First-principles data

[optPBE-vdW] AlGeSb [P-3m1]: average volume per atom = 28.9 Å³ per atom
[PBEsol] SrAg2GeS3Se [P1]: Voigt–Reuss–Hill shear modulus = 16.51 GPa, isotropic Young's modulus in the Voigt–Reuss–Hill (VRH) scheme = 44.38 GPa, Voigt-Reuss-Hill Poisson ratio ν_VRH = 0.344, polycrystalline longitudinal sound velocity = 3.694 km s⁻¹, polycrystalline transverse sound velocity = 1.800 km s⁻¹, elastic-constant Debye temperature TD = 213.4 K